DFT-PBEsol predicts that the (100) surface of MgLa2SiO6 (space group I4/m) (10.7 Å film) has an ionization energy of 6.06 eV.

DFT-PBEsol predicts that a sheet of WMoS3Se (remark: doubtful) has an ionization energy of 5.89 eV.

DFT-HSE06 predicts that the (10-11) facet of diyttrium triselenide (Y2Se3) (space group R-3c, No. 167) (d_slab = 5.9 Å) has an ionization energy of 5.77 eV.

DFT-HSE06 predicts that the Cd3Hg2SeTe4(11-20) surface (space group R3m, No. 160) (d_slab = 4.5 Å) has an ionization energy of 5.74 eV.

vdW-DF3-opt1 gives the Na2ZnPH(100) surface (space group P21/m, No. 11) (d_slab = 12.0 Å) an ionization energy of 2.42 eV.

vdW-DF3-opt1 predicts that the Pb4SnSeTe4(110) surface (space group I4mm, No. 107) (d_slab = 12.7 Å) has an ionization energy of 4.56 eV.

DFT-r2SCAN gives a (11-20) film of BaCdOS (film thickness ~8 Å, plane indexed on the ordered lattice, Pb replacing the outermost Ba atoms) an ionization energy of 5.76 eV.

DFT-HSE06 predicts that the MgCdTe2(110) surface (space group Pmc21, No. 26) (d_slab = 4.0 Å) has an ionization energy of 6.07 eV.

HSEsol gives the (11-20) facet of copper aluminum selenide (CuAlSe2) (space group R3m, No. 160) (d_slab = 11.9 Å) (remark: doubtful: this k-mesh is coarse for a metal) an ionization energy of 5.54 eV.

DFT-r2SCAN predicts that the (010) facet of aluminum(III) oxide (Al2O3) (space group C2/c, No. 15) (d_slab = 11.5 Å) has an ionization energy of 7.34 eV.

DFT-PBEsol gives the NaSrAs(110) surface (space group F-43m, No. 216) (d_slab = 7.6 Å) an ionization energy of 3.63 eV.

DFT-HSE06 predicts that the In3Al2As4Sb(010) surface (space group Imm2, No. 44) (d_slab = 8.5 Å) has an ionization energy of 5.09 eV.

DFT-HSE06 gives the (010) surface of YBiO4 (space group C2/c) (11.0 Å film) an ionization energy of 8.20 eV.

DFT-HSE06 gives the Ga5NP3As(11-20) surface (space group R3m, No. 160) (d_slab = 5.6 Å) an ionization energy of 5.71 eV.

r2SCAN+rVV10 predicts that a sheet of Mo2SeTe3 (space group P2/m, No. 10) (1-layer) (remark: doubtful) has an ionization energy of 5.00 eV.

HSE12s gives a (100) film of TlCu3Se2 (thickness ≈ 14 Å, S substituted for the outermost Se) an ionization energy of 4.46 eV.

DFT-r2SCAN gives the BiAsS3(010) surface (space group Pnma, No. 62) (d_slab = 5.7 Å) an ionization energy of 5.76 eV.

HISS predicts that the (110) facet of distrontium stannate (Sr2SnO4) (space group Cmce, No. 64) (d_slab = 7.8 Å) has an ionization energy of 6.52 eV.

BLYP gives a sheet of Sb4STe5 (remark: doubtful) an ionization energy of 4.59 eV.

rev-vdW-DF2 gives a sheet of InGaS2 (space group P63mc) (2 layers) (remark: doubtful) an ionization energy of 6.55 eV.

SG4 predicts that the (010) facet of barium calcium tungsten oxide (Ba2CaWO6) (space group C2/m, No. 12) (d_slab = 8.8 Å) has an ionization energy of 5.13 eV.

SCAN+rVV10 predicts that the (001) surface of Pb3SeTe2 (space group P4/nmm) (18.8 Å film) has an ionization energy of 4.62 eV.

r2SCAN+rVV10 gives the (11-20) surface of BaGeOsO6 (space group P312) (7.7 Å film) an ionization energy of 5.78 eV.

HSE03 gives the RbInPo(110) surface (space group Cmcm, No. 63) (d_slab = 8.9 Å) (remark: doubtful: this k-mesh is coarse for a metal) an ionization energy of 4.22 eV.

mBEEF predicts that the (11-20) surface of Ga3AlP3Sb (space group R3m) (7.9 Å film) has an ionization energy of 5.46 eV.

mBEEF predicts that a sheet of γ-H4NBr (space group P4/nmm, No. 129) (1-layer) has an ionization energy of 7.62 eV.

DFT-HSE06 predicts that a sheet of Ge8Se3STe4 (remark: doubtful) has an ionization energy of 4.30 eV.

DFT-r2SCAN gives the BiInF6(11-20) surface (space group R-3, No. 148) (d_slab = 11.7 Å) an ionization energy of 8.90 eV.

r2SCAN+rVV10 gives a sheet of PbCdI4 (space group C2/m, No. 12) (2L) an ionization energy of 6.39 eV.

PBEsol+D3(BJ) predicts that the (010) surface of Al2Si2O7 (space group P21/c) (4.7 Å film) has an ionization energy of 7.36 eV.

DFT-r2SCAN gives the AgCd2GaO4(100) surface (space group I-42m, No. 121) (d_slab = 5.1 Å) an ionization energy of 6.41 eV.

When ZnSe (F-43m) is measured, the ionisation energy is 6.7 eV (approximate value). HSEsol predicts that the (100) facet of zinc monoselenide (ZnSe) (space group P42/mnm, No. 136) (d_slab = 10.3 Å) has an ionization energy of 6.44 eV.